{"compound": "HfMo2", "space_group": "P63/mmc", "system": "r2SCAN structure", "method": "r²SCAN + Boltzmann transport with a constant relaxation time", "remark": "this method missed its lab check on Hall coefficients for a constant mean free path", "ordinary RH at 295 K (H ∥ a, low-field limit, negative if electron-like) [×10⁻¹⁰ m³/C]": -0.638, "295 K low-field ordinary Hall coefficient (B along c, electrons negative, holes positive) [×10⁻¹⁰ m³/C]": 5.28, "orientation-averaged normal Hall coefficient at 295 K (low field, negative for n-type conduction) [×10⁻¹⁰ m³/C]": 1.33}
{"compound": "Li2Rh3B2", "space_group": "Pbam", "system": "r2SCAN structure, axes c < a < b", "method": "r²SCAN + Boltzmann transport with a constant mean free path", "remark": "this method missed its lab check; the mean Hall coefficient's sign depends on the scattering that is assumed; the bands' parts of the mean Hall coefficient nearly cancel, so unequal scattering could change even its sign", "ordinary RH at 295 K (H ∥ a, low-field limit, negative if electron-like) [×10⁻¹⁰ m³/C]": 5.75, "295 K ordinary Hall coeff. (low field, B along b, − for electrons, + for holes) [×10⁻¹⁰ m³/C]": 4.69, "295 K low-field ordinary Hall coefficient (B along c, electrons negative, holes positive) [×10⁻¹⁰ m³/C]": -9.11, "orientation-averaged normal Hall coefficient at 295 K (low field, negative for n-type conduction) [×10⁻¹⁰ m³/C]": 0.444}
{"compound": "Heusler LuPd2Sn", "system": "structure optimized with r2SCAN", "method": "LAK + Boltzmann transport with a constant relaxation time", "remark": "the same calculation in r2SCAN missed its lab check on Hall coefficients for a constant mean free path", "normal Hall coefficient at 295 K (low field, negative for n-type conduction) [×10⁻¹⁰ m³/C]": 3.26}
{"compound": "Pb2Bi2Te5", "space_group": "P-3m1", "system": "structure optimized with r2SCAN", "method": "r²SCAN + Boltzmann transport with a constant mean free path", "remark": "this method missed its lab check; without dispersion, so weakly bound layers or chains may lie too far apart; its Fermi surface is small, so slight doping could change this greatly; it has a gap, or nearly one, in some functional, so may be no metal; the bands' parts of the mean Hall coefficient nearly cancel, so unequal scattering could change even its sign; so anisotropic that a polycrystal's value can lie far from the mean", "ordinary RH at 295 K (H ∥ a, low-field limit, negative if electron-like) [×10⁻¹⁰ m³/C]": 183, "295 K low-field ordinary Hall coefficient (B along c, electrons negative, holes positive) [×10⁻¹⁰ m³/C]": 182, "orientation-averaged normal Hall coefficient at 295 K (low field, negative for n-type conduction) [×10⁻¹⁰ m³/C]": 183}
{"compound": "Mo2RuB2", "space_group": "Pnnm", "system": "crystal structure from r2SCAN, cell edges c, a, b in order of increasing length", "method": "r²SCAN + Boltzmann transport with a constant mean free path", "remark": "this method missed its lab check; the mean Hall coefficient's sign depends on the scattering that is assumed; the bands' parts of the mean Hall coefficient nearly cancel, so unequal scattering could change even its sign; so anisotropic that a polycrystal's value can lie far from the mean", "ordinary RH at 295 K (H ∥ a, low-field limit, negative if electron-like) [×10⁻¹⁰ m³/C]": -1.68, "295 K ordinary Hall coeff. (low field, B along b, − for electrons, + for holes) [×10⁻¹⁰ m³/C]": 1.64, "295 K low-field ordinary Hall coefficient (B along c, electrons negative, holes positive) [×10⁻¹⁰ m³/C]": 0.759, "orientation-averaged normal Hall coefficient at 295 K (low field, negative for n-type conduction) [×10⁻¹⁰ m³/C]": 0.239}
{"compound": "V2B3", "space_group": "Cmcm", "system": "crystal structure from r2SCAN, cell edges c, a, b in order of increasing length", "method": "r²SCAN + Boltzmann transport with a constant relaxation time", "remark": "this method missed its lab check on Hall coefficients for a constant mean free path; the mean Hall coefficient's sign depends on the scattering that is assumed", "ordinary RH at 295 K (H ∥ a, low-field limit, negative if electron-like) [×10⁻¹⁰ m³/C]": -0.658, "295 K ordinary Hall coeff. (low field, B along b, − for electrons, + for holes) [×10⁻¹⁰ m³/C]": 0.060, "295 K low-field ordinary Hall coefficient (B along c, electrons negative, holes positive) [×10⁻¹⁰ m³/C]": -0.865, "orientation-averaged normal Hall coefficient at 295 K (low field, negative for n-type conduction) [×10⁻¹⁰ m³/C]": -0.488}
{"compound": "LuPtSn", "space_group": "P-62m", "system": "structure optimized with r2SCAN", "method": "LAK + Boltzmann transport with a constant mean free path", "remark": "the same calculation in r2SCAN missed its lab check; so anisotropic that a polycrystal's value can lie far from the mean", "ordinary RH at 295 K (H ∥ a, low-field limit, negative if electron-like) [×10⁻¹⁰ m³/C]": 3.83, "295 K low-field ordinary Hall coefficient (B along c, electrons negative, holes positive) [×10⁻¹⁰ m³/C]": 29.3, "orientation-averaged normal Hall coefficient at 295 K (low field, negative for n-type conduction) [×10⁻¹⁰ m³/C]": 12.3}
{"compound": "Y2Ir3Ge5", "space_group": "Ibam", "system": "crystal structure from r2SCAN, cell edges c, a, b in order of increasing length", "method": "HSE06 + Boltzmann transport with a constant relaxation time", "remark": "the same calculation in r2SCAN missed its lab check on Hall coefficients for a constant mean free path", "ordinary RH at 295 K (H ∥ a, low-field limit, negative if electron-like) [×10⁻¹⁰ m³/C]": 2.62, "295 K ordinary Hall coeff. (low field, B along b, − for electrons, + for holes) [×10⁻¹⁰ m³/C]": -0.664, "295 K low-field ordinary Hall coefficient (B along c, electrons negative, holes positive) [×10⁻¹⁰ m³/C]": 14.3, "orientation-averaged normal Hall coefficient at 295 K (low field, negative for n-type conduction) [×10⁻¹⁰ m³/C]": 5.43}
{"compound": "ThCr2Si2-type BaRh2As2", "space_group": "I4/mmm", "system": "structure optimized with r2SCAN", "method": "r²SCAN + Boltzmann transport with a constant mean free path", "remark": "this method missed its lab check; the mean Hall coefficient's sign depends on the scattering that is assumed", "ordinary RH at 295 K (H ∥ a, low-field limit, negative if electron-like) [×10⁻¹⁰ m³/C]": -0.670, "295 K low-field ordinary Hall coefficient (B along c, electrons negative, holes positive) [×10⁻¹⁰ m³/C]": -0.847, "orientation-averaged normal Hall coefficient at 295 K (low field, negative for n-type conduction) [×10⁻¹⁰ m³/C]": -0.729}
{"compound": "Ni2Zn3Ge", "space_group": "Fd-3m", "system": "structure optimized with r2SCAN", "method": "r²SCAN + Boltzmann transport with a constant relaxation time", "remark": "this method missed its lab check on Hall coefficients for a constant mean free path", "normal Hall coefficient at 295 K (low field, negative for n-type conduction) [×10⁻¹⁰ m³/C]": 2.30}
{"compound": "In4PbBi3", "space_group": "I4/mcm", "system": "structure optimized with r2SCAN", "method": "r²SCAN + SOC + Boltzmann transport with a constant mean free path", "remark": "the same calculation in r2SCAN missed its lab check; without dispersion, so weakly bound layers or chains may lie too far apart; so anisotropic that a polycrystal's value can lie far from the mean", "ordinary RH at 295 K (H ∥ a, low-field limit, negative if electron-like) [×10⁻¹⁰ m³/C]": 1.56, "295 K low-field ordinary Hall coefficient (B along c, electrons negative, holes positive) [×10⁻¹⁰ m³/C]": 0.936, "orientation-averaged normal Hall coefficient at 295 K (low field, negative for n-type conduction) [×10⁻¹⁰ m³/C]": 1.35}
{"compound": "YRhGa", "space_group": "Pnma", "system": "relaxed using the r2SCAN functional, b the shortest axis and c the longest", "method": "r²SCAN + SOC + Boltzmann transport with a constant relaxation time", "remark": "the same calculation in r2SCAN missed its lab check on Hall coefficients for a constant mean free path; so anisotropic that a polycrystal's value can lie far from the mean", "ordinary RH at 295 K (H ∥ a, low-field limit, negative if electron-like) [×10⁻¹⁰ m³/C]": 4.81, "295 K ordinary Hall coeff. (low field, B along b, − for electrons, + for holes) [×10⁻¹⁰ m³/C]": -7.01, "295 K low-field ordinary Hall coefficient (B along c, electrons negative, holes positive) [×10⁻¹⁰ m³/C]": 3.58, "orientation-averaged normal Hall coefficient at 295 K (low field, negative for n-type conduction) [×10⁻¹⁰ m³/C]": 0.461}
{"compound": "TaRuSi", "space_group": "Ima2", "system": "crystal structure from r2SCAN, cell edges c, a, b in order of increasing length", "method": "HSE06 + Boltzmann transport with a constant mean free path", "remark": "the same calculation in r2SCAN missed its lab check; so anisotropic that a polycrystal's value can lie far from the mean", "ordinary RH at 295 K (H ∥ a, low-field limit, negative if electron-like) [×10⁻¹⁰ m³/C]": -8.93, "295 K ordinary Hall coeff. (low field, B along b, − for electrons, + for holes) [×10⁻¹⁰ m³/C]": -7.83, "295 K low-field ordinary Hall coefficient (B along c, electrons negative, holes positive) [×10⁻¹⁰ m³/C]": -6.32, "orientation-averaged normal Hall coefficient at 295 K (low field, negative for n-type conduction) [×10⁻¹⁰ m³/C]": -7.69}
{"compound": "LaNi4B", "space_group": "P6/mmm", "system": "r2SCAN structure", "method": "r²SCAN + Boltzmann transport with a constant relaxation time", "remark": "this method missed its lab check on Hall coefficients for a constant mean free path; so anisotropic that a polycrystal's value can lie far from the mean", "ordinary RH at 295 K (H ∥ a, low-field limit, negative if electron-like) [×10⁻¹⁰ m³/C]": 2.55, "295 K low-field ordinary Hall coefficient (B along c, electrons negative, holes positive) [×10⁻¹⁰ m³/C]": 8.30, "orientation-averaged normal Hall coefficient at 295 K (low field, negative for n-type conduction) [×10⁻¹⁰ m³/C]": 4.46}
{"compound": "Li3Zn2Sn4", "space_group": "P6_3/mmc", "system": "structure optimized with r2SCAN", "method": "r²SCAN + SOC + Boltzmann transport with a constant mean free path", "remark": "the same calculation in r2SCAN missed its lab check", "ordinary RH at 295 K (H ∥ a, low-field limit, negative if electron-like) [×10⁻¹⁰ m³/C]": 12.4, "295 K low-field ordinary Hall coefficient (B along c, electrons negative, holes positive) [×10⁻¹⁰ m³/C]": 13.7, "orientation-averaged normal Hall coefficient at 295 K (low field, negative for n-type conduction) [×10⁻¹⁰ m³/C]": 12.8}
{"compound": "SrCd2Ge2", "space_group": "I4/mmm", "system": "structure optimized with r2SCAN", "method": "r²SCAN + SOC + Boltzmann transport with a constant mean free path", "remark": "the same calculation in r2SCAN missed its lab check; the mean Hall coefficient's sign depends on the scattering that is assumed", "ordinary RH at 295 K (H ∥ a, low-field limit, negative if electron-like) [×10⁻¹⁰ m³/C]": -1.34, "295 K low-field ordinary Hall coefficient (B along c, electrons negative, holes positive) [×10⁻¹⁰ m³/C]": -0.870, "orientation-averaged normal Hall coefficient at 295 K (low field, negative for n-type conduction) [×10⁻¹⁰ m³/C]": -1.18}
{"compound": "BaNi12B6", "space_group": "R-3m", "system": "structure optimized with r2SCAN", "method": "LAK + Boltzmann transport with a constant mean free path", "remark": "the same calculation in r2SCAN missed its lab check; a component's sign depends on the scattering that is assumed", "ordinary RH at 295 K (H ∥ a, low-field limit, negative if electron-like) [×10⁻¹⁰ m³/C]": -1.59, "295 K low-field ordinary Hall coefficient (B along c, electrons negative, holes positive) [×10⁻¹⁰ m³/C]": 0.580, "orientation-averaged normal Hall coefficient at 295 K (low field, negative for n-type conduction) [×10⁻¹⁰ m³/C]": -0.870}
{"compound": "η-MgZn2", "space_group": "P63/mmc", "system": "r2SCAN structure", "method": "r²SCAN + Boltzmann transport with a constant mean free path", "remark": "this method missed its lab check; a component's sign depends on the scattering that is assumed; the bands' parts of the mean Hall coefficient nearly cancel, so unequal scattering could change even its sign", "ordinary RH at 295 K (H ∥ a, low-field limit, negative if electron-like) [×10⁻¹⁰ m³/C]": 6.20, "295 K low-field ordinary Hall coefficient (B along c, electrons negative, holes positive) [×10⁻¹⁰ m³/C]": -1.30, "orientation-averaged normal Hall coefficient at 295 K (low field, negative for n-type conduction) [×10⁻¹⁰ m³/C]": 3.70}
{"compound": "Pd5CdAs", "space_group": "P4/mmm", "system": "structure optimized with r2SCAN", "method": "LAK + Boltzmann transport with a constant mean free path", "remark": "the same calculation in r2SCAN missed its lab check; a component's sign depends on the scattering that is assumed", "ordinary RH at 295 K (H ∥ a, low-field limit, negative if electron-like) [×10⁻¹⁰ m³/C]": 3.47, "295 K low-field ordinary Hall coefficient (B along c, electrons negative, holes positive) [×10⁻¹⁰ m³/C]": 0.433, "orientation-averaged normal Hall coefficient at 295 K (low field, negative for n-type conduction) [×10⁻¹⁰ m³/C]": 2.46}
{"compound": "MgPt5As", "space_group": "P4/mmm", "system": "structure optimized with r2SCAN", "method": "PBEsol + Boltzmann transport with a constant relaxation time", "remark": "the same calculation in r2SCAN missed its lab check on Hall coefficients for a constant mean free path", "ordinary RH at 295 K (H ∥ a, low-field limit, negative if electron-like) [×10⁻¹⁰ m³/C]": 4.29, "295 K low-field ordinary Hall coefficient (B along c, electrons negative, holes positive) [×10⁻¹⁰ m³/C]": 2.08, "orientation-averaged normal Hall coefficient at 295 K (low field, negative for n-type conduction) [×10⁻¹⁰ m³/C]": 3.55}
{"compound": "PdSn4", "space_group": "Ccce", "system": "crystal structure from r2SCAN, cell edges c, a, b in order of increasing length", "method": "LAK + Boltzmann transport with a constant mean free path", "remark": "the same calculation in r2SCAN missed its lab check; the mean Hall coefficient's sign depends on the scattering that is assumed", "ordinary RH at 295 K (H ∥ a, low-field limit, negative if electron-like) [×10⁻¹⁰ m³/C]": -2.92, "295 K ordinary Hall coeff. (low field, B along b, − for electrons, + for holes) [×10⁻¹⁰ m³/C]": 2.31, "295 K low-field ordinary Hall coefficient (B along c, electrons negative, holes positive) [×10⁻¹⁰ m³/C]": -1.45, "orientation-averaged normal Hall coefficient at 295 K (low field, negative for n-type conduction) [×10⁻¹⁰ m³/C]": -0.686}
{"compound": "Li2Pd3B", "space_group": "P4_332", "system": "structure optimized with r2SCAN", "method": "LAK + Boltzmann transport with a constant relaxation time", "remark": "the same calculation in r2SCAN missed its lab check on Hall coefficients for a constant mean free path", "normal Hall coefficient at 295 K (low field, negative for n-type conduction) [×10⁻¹⁰ m³/C]": -20.1}
{"compound": "Ir3Ge7", "space_group": "Im-3m", "system": "structure optimized with r2SCAN", "method": "r²SCAN + SOC + Boltzmann transport with a constant mean free path", "remark": "the same calculation in r2SCAN missed its lab check", "normal Hall coefficient at 295 K (low field, negative for n-type conduction) [×10⁻¹⁰ m³/C]": 81.0}
{"compound": "β1-Cu3Al", "system": "structure optimized with r2SCAN", "method": "LAK + Boltzmann transport with a constant relaxation time", "remark": "the same calculation in r2SCAN missed its lab check on Hall coefficients for a constant mean free path; the lattice has imaginary phonons at 295 K in one or more functionals", "normal Hall coefficient at 295 K (low field, negative for n-type conduction) [×10⁻¹⁰ m³/C]": 0.270}